compound  space group  case  method  remark  result
YFe3RhAs12  No. 13  -  r²SCAN  -  magnetization M 0.0 μ_B/atom
BPH4  No. 51  -  r2SCAN+rVV10  -  cell volume per atom 10 Å³/atom
Y3InTe2  Immm  -  r2SCAN+rVV10  -  magnetization M 0.0 μ_B/atom
Fr2Si4O9  No. 12  -  r²SCAN  -  calculated lowest direct bandgap 4.56 eV
V2Mo2Fe2Si5  No. 72  -  GGA-PBEsol  -  cell volume per atom 12 Å³/atom
Cu2PtO3  No. 66  -  r2SCAN+U  -  maximum magnetic moment on an individual atom 0.63 μB; spontaneous magnetization 0.00 T; FM stabilisation energy against the most favourable competing order -29 meV per magnetic atom
ordered K0.5Li0.5C  No. 62  -  r2SCAN+rVV10  -  cell volume per atom 16 Å³/atom
cesium metagermanate  No. 12  -  r²SCAN  -  optical dielectric constant calculated with r2SCAN 2.83
Zn3BeB6O13  No. 160  -  GGA-PBEsol  -  cell volume per atom 9 Å³/atom
ZnGa4P4S  No. 160  temperature: 300  HSE  -  lattice thermal conductivity along the c axis at 300 K (BTE, HSE06) 31.70 W/mK
K3TlF6  No. 14  -  r2SCAN+rVV10  -  D_calc 4.04 g/cm3; decomposition energy (negative if stable) 13 meV atom⁻¹; cohesion energy 3.72 eV per atom
manganese(II) orthosilicate  No. 227  temperature: 300, mass of: Mn, mass: 27.0  Boltzmann equation in r2SCAN+U, with Mn's mass set to 27  without scattering by spins  κl,avg (300 K, BTE, r2SCAN+U, mass of one element modified) 9.35 W/mK; largest eigenvalue of the κl tensor at 300 K (Peierls–Boltzmann equation, r2SCAN+U, mass of one species rescaled) 9.35 W/mK; minimum over directions of the lattice thermal conductivity κl at 300 K from r2SCAN+U Boltzmann transport with mass substitution on one element 9.35 W/mK; max/min anisotropy of κ_lat at 300 K from the r2SCAN+U phonon BTE with mass substitution on one element 1.00; average isotopically pure lattice thermal conductivity at 300 K (BTE, r2SCAN+U, atomic mass of one element modified) 9.38 W/mK; a-axis lattice thermal conductivity at 300 K (BTE, r2SCAN+U, atomic mass of one element modified) 9.35 W/mK